r²SCAN gives VMnB4 in P6/mmm a colour CIELAB (L*) of 77, a colour CIELAB (a*) of 1, a colour CIELAB (b*) of 0.00 and a colour CIELAB (C*) of 1. r²SCAN gives La4Ni3Ag in Pmm2 a colour CIELAB (L*) of 78, a colour CIELAB (a*) of 1, a colour CIELAB (b*) of 1 and a colour CIELAB (C*) of 2. r²SCAN gives HfRhSi2 in Cmcm a colour CIELAB (L*) of 76, a colour CIELAB (a*) of -1, a colour CIELAB (b*) of 3 and a colour CIELAB (C*) of 3. r2SCAN+rVV10 predicts that AuSb5 in C2/m has a colour CIELAB (L*) of 94, a colour CIELAB (a*) of 0.00, a colour CIELAB (b*) of 1 and a colour CIELAB (C*) of 1. r²SCAN gives ScWMn4 in F-43m a colour CIELAB (L*) of 79, a colour CIELAB (a*) of 0.00, a colour CIELAB (b*) of 2 and a colour CIELAB (C*) of 2. r²SCAN gives Ta2NbPt in P42/mmc a colour CIELAB (L*) of 84, a colour CIELAB (a*) of 0.00, a colour CIELAB (b*) of -3 and a colour CIELAB (C*) of 3. r²SCAN gives Ca5PtAu2 in Pbam a colour CIELAB (L*) of 85, a colour CIELAB (a*) of 0.00, a colour CIELAB (b*) of 5 and a colour CIELAB (C*) of 5. r²SCAN predicts that SrSnS2F in P4/nmm has a colour CIELAB (L*) of 51, a colour CIELAB (a*) of 15, a colour CIELAB (b*) of -4 and a colour CIELAB (C*) of 15. r²SCAN predicts that SrNiCu2Ga4 in R-3m has a colour CIELAB (L*) of 75, a colour CIELAB (a*) of 6, a colour CIELAB (b*) of -1 and a colour CIELAB (C*) of 7. r²SCAN gives RuRhIn2 in P4/mmm a colour CIELAB (L*) of 74, a colour CIELAB (a*) of -1, a colour CIELAB (b*) of 4 and a colour CIELAB (C*) of 4. r²SCAN gives Sr2Pt6BSb in R-3m a colour CIELAB (L*) of 81, a colour CIELAB (a*) of -2, a colour CIELAB (b*) of 7 and a colour CIELAB (C*) of 8. r²SCAN predicts that ZrTaGa in Ima2 has a colour CIELAB (L*) of 77, a colour CIELAB (a*) of 0.00, a colour CIELAB (b*) of 0.00 and a colour CIELAB (C*) of 0.00. r²SCAN gives Cu2RhGe in Fmmm a colour CIELAB (L*) of 77, a colour CIELAB (a*) of 1, a colour CIELAB (b*) of 2 and a colour CIELAB (C*) of 2. r²SCAN gives Ba2Au5Ge in Imm2 a colour CIELAB (L*) of 74, a colour CIELAB (a*) of -2, a colour CIELAB (b*) of 1 and a colour CIELAB (C*) of 2. r²SCAN gives Cu2Zn6Al in C2/m a colour CIELAB (L*) of 93, a colour CIELAB (a*) of -1, a colour CIELAB (b*) of 3 and a colour CIELAB (C*) of 3. r²SCAN gives Ca3Rh4P4 in I-43m a colour CIELAB (L*) of 73, a colour CIELAB (a*) of 0.00, a colour CIELAB (b*) of 7 and a colour CIELAB (C*) of 7. r²SCAN gives Mg3Pd2Ga9 in Immm a colour CIELAB (L*) of 85, a colour CIELAB (a*) of 1, a colour CIELAB (b*) of -1 and a colour CIELAB (C*) of 2. r²SCAN gives Sr8IrGa2 in C2/m a colour CIELAB (L*) of 77, a colour CIELAB (a*) of -1, a colour CIELAB (b*) of 1 and a colour CIELAB (C*) of 2. r2SCAN+rVV10 predicts that Y6Bi3As2Te in C2/m has a colour CIELAB (L*) of 66, a colour CIELAB (a*) of 4, a colour CIELAB (b*) of -4 and a colour CIELAB (C*) of 5. r²SCAN gives Y5MgIn4 in P4/mmm a colour CIELAB (L*) of 82, a colour CIELAB (a*) of -1, a colour CIELAB (b*) of 1 and a colour CIELAB (C*) of 2. r²SCAN predicts that TaRuRhPt in Pmmm has a colour CIELAB (L*) of 83, a colour CIELAB (a*) of -1, a colour CIELAB (b*) of 1 and a colour CIELAB (C*) of 1. r²SCAN predicts that NdPd2Ge2 in I4/mmm has a colour CIELAB (L*) of 71, a colour CIELAB (a*) of 5, a colour CIELAB (b*) of 7 and a colour CIELAB (C*) of 9. r²SCAN gives Pd6Cu5Bi in Cmmm a colour CIELAB (L*) of 82, a colour CIELAB (a*) of -1, a colour CIELAB (b*) of 3 and a colour CIELAB (C*) of 3. r²SCAN predicts that SmCuPb in P63/mmc has a colour CIELAB (L*) of 73, a colour CIELAB (a*) of 3, a colour CIELAB (b*) of 8 and a colour CIELAB (C*) of 9. r²SCAN gives YIrB4 in I4/mmm a colour CIELAB (L*) of 72, a colour CIELAB (a*) of -1, a colour CIELAB (b*) of -1 and a colour CIELAB (C*) of 1. r²SCAN predicts that SrIr2In5 in Immm has a colour CIELAB (L*) of 81, a colour CIELAB (a*) of -6, a colour CIELAB (b*) of 11 and a colour CIELAB (C*) of 12. r²SCAN predicts that La2Au4Al3Sn in P-4m2 has a colour CIELAB (L*) of 80, a colour CIELAB (a*) of -5, a colour CIELAB (b*) of 9 and a colour CIELAB (C*) of 10. r²SCAN gives NiPdAu2 in P4/mmm a colour CIELAB (L*) of 83, a colour CIELAB (a*) of 1, a colour CIELAB (b*) of 6 and a colour CIELAB (C*) of 6. r²SCAN predicts that Sc6Pd5Ge in Immm has a colour CIELAB (L*) of 68, a colour CIELAB (a*) of 11, a colour CIELAB (b*) of 16 and a colour CIELAB (C*) of 19. r²SCAN gives Sc2RuGe2 in P4/mbm a colour CIELAB (L*) of 73, a colour CIELAB (a*) of 1, a colour CIELAB (b*) of -3 and a colour CIELAB (C*) of 3. r²SCAN predicts that Y6Ru5Zn in Cmmm has a colour CIELAB (L*) of 74, a colour CIELAB (a*) of 4, a colour CIELAB (b*) of 10 and a colour CIELAB (C*) of 11. r²SCAN predicts that CaMgPt in P-62m has a colour CIELAB (L*) of 85, a colour CIELAB (a*) of -6, a colour CIELAB (b*) of 14 and a colour CIELAB (C*) of 15.